Calculated properties

Task: estimate the DFT (r2SCAN) result for monoclinic Fe1 Mn1 Ni4 Pt4 (P2/m) (remark: not the ground state).
Answer: net magnetic moment 1.1 μB per atom

Task: estimate the TPSS result for cubic Ba2 Ir1 Ni1 O6 (Fm-3m).
Answer: net magnetic moment 0.5 μB per atom

Q: What does hybrid DFT (HSE06) give for ZrCoCuZn (F-43m)?
A: The net magnetic moment is 0.5 μB per atom.

Task: estimate the DFT (r2SCAN) result for B2 MnPd (Pm-3m) (biaxial ε∥ = -2%, (110) plane) (remark: not the ground state).
Answer: net magnetic moment 2.3 μB per atom